Computed values

HCHO adsorbed on Mo(110) precovered with 3.6 PF3 per nm², 1.12 nm² cell
functional: rev-vdW-DF2
shortest bond from adsorbate C to surface Mo: 2.30 Å
shortest bond from adsorbate H to surface Mo: 2.09 Å
shortest bond from adsorbate O to surface Mo: 2.07 Å
longest C-H bond length within the adsorbate: 1.15 Å
C-O bond length within the adsorbate: 1.44 Å